[r2SCAN meta-GGA] Na6VF12 [P-1]: 3d orbital population per V atom (occupied states) = 2.6, mean energy of the filled vanadium 3d states measured from the valence band edge = -5.51 eV, 2p orbital population per F atom (occupied states) = 5.6, mean energy of the filled fluorine 2p states measured from the valence band edge = -2.40 eV
[r2SCAN meta-GGA] ordered Rb1.5K0.5RhO3 [C2/m]: 2p orbital population per O atom (occupied states) = 4.9, mean energy of the filled oxygen 2p states measured from the valence band edge = -3.72 eV
[r2SCAN meta-GGA] Nb2RhGa [Pmmm]: 4d orbital population per Nb atom (occupied states) = 4.2, Nb 4d-band center vs. EF (occupied states) = -2.41 eV, 4d orbital population per Rh atom (occupied states) = 8.2, Rh 4d-band center vs. EF (occupied states) = -3.13 eV, 4s orbital population per Ga atom (occupied states) = 1.0, Ga 4s-band center vs. EF (occupied states) = -7.37 eV
[r2SCAN meta-GGA] Ti4CBi2N [P-3m1]: 3d orbital population per Ti atom (occupied states) = 2.8, Ti 3d-band center vs. EF (occupied states) = -2.40 eV, 2p orbital population per C atom (occupied states) = 3.4, C 2p-band center vs. EF (occupied states) = -3.64 eV, 6s orbital population per Bi atom (occupied states) = 1.7, Bi 6s-band center vs. EF (occupied states) = -11.77 eV
[r2SCAN meta-GGA] Ag2ZnAl [Pmm2]: 4d orbital population per Ag atom (occupied states) = 9.8, Ag 4d-band center vs. EF (occupied states) = -5.46 eV, 3d orbital population per Zn atom (occupied states) = 10, Zn 3d-band center vs. EF (occupied states) = -7.75 eV, 3p orbital population per Al atom (occupied states) = 2.7, Al 3p-band center vs. EF (occupied states) = -3.89 eV
[r2SCAN meta-GGA] CrPtGa [Cm]: 3d orbital population per Cr atom (occupied states) = 5.0, Cr 3d-band center vs. EF (occupied states) = -2.00 eV, 5d orbital population per Pt atom (occupied states) = 9.0, Pt 5d-band center vs. EF (occupied states) = -3.89 eV, 4s orbital population per Ga atom (occupied states) = 1.2, Ga 4s-band center vs. EF (occupied states) = -7.37 eV
[r2SCAN meta-GGA] La2CoPdN [P4/mmm]: 5d orbital population per La atom (occupied states) = 2.0, La 5d-band center vs. EF (occupied states) = -2.37 eV, 4f orbital population per La atom (occupied states) = 0.2, La 4f-band center vs. EF (occupied states) = -2.14 eV, 3d orbital population per Co atom (occupied states) = 7.6, Co 3d-band center vs. EF (occupied states) = -2.13 eV
[r2SCAN meta-GGA] V6ZnAl [Amm2]: 3d orbital population per V atom (occupied states) = 4.0, V 3d-band center vs. EF (occupied states) = -1.49 eV, 3d orbital population per Zn atom (occupied states) = 9.9, Zn 3d-band center vs. EF (occupied states) = -7.00 eV, 3p orbital population per Al atom (occupied states) = 2.8, Al 3p-band center vs. EF (occupied states) = -2.60 eV
[r2SCAN meta-GGA] SmCoC2 [Cc]: 5d orbital population per Sm atom (occupied states) = 2.0, Sm 5d-band center vs. EF (occupied states) = -3.72 eV, 3d orbital population per Co atom (occupied states) = 7.8, Co 3d-band center vs. EF (occupied states) = -1.84 eV, 2p orbital population per C atom (occupied states) = 3.2, C 2p-band center vs. EF (occupied states) = -5.13 eV
[r2SCAN meta-GGA] La2Pd3Al4Si [P-4m2]: 5d orbital population per La atom (occupied states) = 2.1, La 5d-band center vs. EF (occupied states) = -2.28 eV, 4f orbital population per La atom (occupied states) = 0.2, La 4f-band center vs. EF (occupied states) = -1.85 eV, 4d orbital population per Pd atom (occupied states) = 9.3, Pd 4d-band center vs. EF (occupied states) = -3.62 eV
[r2SCAN meta-GGA] TlBa3IrO6 [R-3c]: 6s orbital population per Tl atom (occupied states) = 1.1, mean energy of the filled thallium 6s states measured from the valence band edge = -5.89 eV, 6p orbital population per Tl atom (occupied states) = 0.8, mean energy of the filled thallium 6p states measured from the valence band edge = -3.59 eV, 5p orbital population per Ba atom (occupied states) = 5.9, mean energy of the filled barium 5p states measured from the valence band edge = -12.39 eV
[r2SCAN meta-GGA] CsSmP4O12 [P21/c]: 5p orbital population per Cs atom (occupied states) = 6.0, mean energy of the filled cesium 5p states measured from the valence band edge = -5.40 eV, 5d orbital population per Sm atom (occupied states) = 1.1, mean energy of the filled samarium 5d states measured from the valence band edge = -3.41 eV, 3p orbital population per P atom (occupied states) = 1.1, mean energy of the filled phosphorus 3p states measured from the valence band edge = -5.38 eV
[r2SCAN meta-GGA] CaRhZn [Imma]: 4d orbital population per Rh atom (occupied states) = 8.9, Rh 4d-band center vs. EF (occupied states) = -1.96 eV, 3d orbital population per Zn atom (occupied states) = 10, Zn 3d-band center vs. EF (occupied states) = -7.26 eV
[r2SCAN meta-GGA] Hf2Rh [Fd-3m]: 5d orbital population per Hf atom (occupied states) = 2.9, Hf 5d-band center vs. EF (occupied states) = -2.32 eV, 4d orbital population per Rh atom (occupied states) = 8.2, Rh 4d-band center vs. EF (occupied states) = -3.20 eV
[r²SCAN+rVV10] C4H9CuNO3 [P21/c]: 2p orbital population per N atom (occupied states) = 4.0, mean energy of the filled nitrogen 2p states measured from the valence band edge = -6.04 eV, 1s orbital population per H atom (occupied states) = 0.6, mean energy of the filled hydrogen 1s states measured from the valence band edge = -5.99 eV, 3d orbital population per Cu atom (occupied states) = 9.3, mean energy of the filled copper 3d states measured from the valence band edge = -1.94 eV
[r²SCAN+rVV10] Rb2CeAcS4 [P2/m]: 5f orbital population per Ac atom (occupied states) = 0.4, mean energy of the filled actinium 5f states measured from the valence band edge = -2.69 eV, 3p orbital population per S atom (occupied states) = 4.9, mean energy of the filled sulfur 3p states measured from the valence band edge = -2.83 eV